First-principles data

Compound & Space group & System & Functional & Remark & Result \\
\hline
Co3Ag2Cu2 & I4mm & (100) surface, 6.6 Å film & DFT (PBEsol) & - & mean NN distance 2.416 Å; film thickness t from the outermost nuclear positions 5.741 Å; shortest interatomic contact 2.144 Å \\
Ba$_{5}$Ca(010) slab & Amm2 & film thickness 6.4 Å & DFT (PBEsol) & doubtful: the cells may differ in a second way, such as a distortion that only some of them made, so their differences needn't come from the stated change & density of states within about 0.2 eV of the Fermi energy 1.699 states/eV per atom \\
RbNaMgO$_{2}$(001) slab & C2/c & film thickness 6.9 Å & DFT (PBEsol) & - & calculated E$_{g}$^dir 1.651 eV \\
W4Mo5 & I4/mmm & - & r2SCAN meta-GGA & - & unit cell dimension a 9.471 Å; cell length c 3.162 Å; mass per unit volume 14.23 g/cm3; mean NN distance 2.735 Å; shortest interatomic contact 2.735 Å \\
Cr3Co & Pm-3n & neutral Co-on-Cr antisite, 32-atom cell, Cr-rich & SOGGA11 & doubtful: it includes the strain energy of another functional's geometry & E$_{form}$ -0.29 eV \\
Mg$_{5}$ZnO$_{6}$ & R32 & $\mathrm{Cd_{Zn}}$ defect, on 1 of 4 sublattice sites & r2SCAN+SOC & - & energy of substitution 1.30 eV \\
MgCr$_{2}$Te$_{4}$ & Fd$\bar{3}$m & - & r2SCAN meta-GGA & - & max. atomic spin moment m$_{s}$ 3.312 Bohr magnetons \\
GeS & Amm2 & $\mathrm{Ge_{S}}^{0}$ defect (4-fold site), 24-atom supercell & HSE06 hybrid DFT & - & density of states within about 0.4 eV of the Fermi energy 0.154 states/eV per atom \\
Mg$_{2}$Cd$_{3}$S$_{5}$(11$\bar{2}$0) slab & R$\bar{3}$m & film thickness 3.8 Å & r2SCAN+D4 & - & calculated E$_{g}$^dir 1.784 eV \\
Cd$_{2}$Zn$_{4}$SeTe$_{5}$ & P3m1 & $\mathrm{V_{Te}}^{0}$ defect (site 2 of 5), 36-atom cell, chemical potentials of the pure elements & PET-OMat-S (machine-learned potential) & - & E$_{form}$ 2.82 eV \\
BaPd4Bi2 & P42/mnm & Sn substituting for Bi, 1 in 8 & r2SCAN+rVV10+SOC & doubtful: it includes the strain energy of another functional's geometry & energy of substitution -0.48 eV \\
InGa$_{2}$N$_{3}$ & Pmn2$_{1}$ & - & DFT-LDA & doubtful: it includes the strain energy of another functional's geometry & formation energy per atom -0.70 eV/atom \\
MgPtSn & P$\bar{6}$2m & - & DFT (PBEsol) & - & density of states within about 0.4 eV of the Fermi energy 0.352 states/eV per atom \\
Ag$_{2}$HgSnS$_{3}$Te(010) slab & Cm & film thickness 4.1 Å & HSE06 hybrid DFT & - & mean NN distance 2.408 Å; film thickness t from the outermost nuclear positions 4.224 Å; shortest interatomic contact 2.342 Å \\
TaW$_{4}$Mo$_{4}$ & I4/mmm & - & HSE12s & - & calculated E$_{g}$ 0.00 eV \\
NbRh$_{5}$Si & P4/mmm & - & BEEF-vdW & - & density of states within about 0.4 eV of the Fermi energy 0.747 states/eV per atom \\
Co$_{5}$Ni$_{2}$(001) slab & C2/m & film thickness 5.4 Å & r2SCAN+rVV10 & - & E$_{vac}$ − E$_{F}$ 4.37 eV \\
Cd5Se4Te & I-4 & (100) surface, 14.6 Å film & DFT-LDA & - & ionisation energy 5.69 eV \\
Mn$_{2}$FeCoN$_{4}$ & I$\bar{4}$ & - & DFT (PBEsol) & - & density of states within about 0.4 eV of the Fermi energy 0.813 states/eV per atom \\
AlSeO$_{4}$F & P$\bar{1}$ & $\mathrm{Al_{Se}}^{0}$ defect, 28-atom cell, chemical potentials of the pure elements & DFT (PBEsol) & - & E$_{form}$ 0.10 eV \\
Hf2Al & I4/mcm & (100) surface, 10.1 Å film & r2SCAN meta-GGA & - & E$_{vac}$ − E$_{F}$ 3.23 eV \\
La$_{3}$IrIn$_{3}$Sn$_{2}$ & P31m & - & r2SCAN+SOC & - & density of states within about 0.4 eV of the Fermi energy 0.364 states/eV per atom \\
MnRh$_{2}$Al(110) slab & Fm$\bar{3}$m & film thickness 6.3 Å & optB86b-vdW & doubtful: it includes the strain energy of another functional's geometry & surface energy per unit area 2.34 J m⁻² \\
TiCoNiZn(110) slab & F$\bar{4}$3m & film thickness 6.1 Å & HSE06 hybrid DFT & - & density of states within about 0.2 eV of the Fermi energy 0.548 states/eV per atom \\